DFT results

crystal & system & method & remark & impurity segregation energy with respect to a substitutional lattice site in bulk IrAl (negative if bound) [eV] \\
\hline
IrAl (CsCl prototype), Σ5 (310)[001] symmetric tilt GB, Mg on Al site & solute swapped for an Al atom 2.0 Å from the plane of the boundary, one per 0.85 nm² of boundary area & r2SCAN & not checked against measurements & 0.36 \\